Ru7C in R-3m, no. 166 by r2SCAN -> density 11.66 g/cm³, energy above competing phases 82 meV/atom, cohesive energy 6.38 eV/atom, states at Fermi level 0.68 per eV per atom
Na4Cd2SnSiS8 in P1 by HSE06 -> calculated band gap 3.36 eV
Mn3Cs2S4 in Ibam, no. 72 by r2SCAN -> bulk modulus 29 GPa
Al3NiEr3Ge2 in P-62m, no. 189 by r2SCAN -> density 7.79 g/cm³, energy above competing phases -33 meV/atom, states at Fermi level 0.42 per eV per atom
Fe6WSi in P4/mmm, no. 123 by r2SCAN with spin-orbit coupling in second variation -> orbital moment of the most magnetic atom in r2SCAN 0.035 μB
Mo5Si2 in Pmmm by r2SCAN -> net moment 0.00 μB/atom
Pb2ScOsO6 in C2/m by r2SCAN -> energy of formation -1.89 eV/atom
IrScBiO6 in P2_12_12_1, no. 19 by r2SCAN+rVV10 -> net moment 0.00 μB/atom
Al3YN4 in Cm, no. 8 by r2SCAN -> shear modulus 64 GPa, Young's modulus 171 GPa
GaCu3Mn2 in R-3m, no. 166 by r2SCAN -> volume 13.3 Å³/atom
CuSi2 in I-4m2, no. 119 by r2SCAN -> volume 16.9 Å³/atom
ZrAgO3 in P2_1/c, no. 14 by r2SCAN -> net moment 0.00 μB/atom
Be2Co2H in P4/mmm, no. 123 by r2SCAN -> volume 7.4 Å³/atom
SnBiLuO6 in P-1, no. 2 by r2SCAN+rVV10 -> energy of formation -2.14 eV/atom
TaAl2CaS6 in P-1, no. 2 by r2SCAN+rVV10 -> largest atomic moment 0.34 μB, magnetisation 0.00 T, lead of parallel spins over the best other order -25 meV per magnetic atom
LaCF in C2/m, no. 12 by r2SCAN+rVV10 -> shear modulus 43 GPa, Young's modulus 112 GPa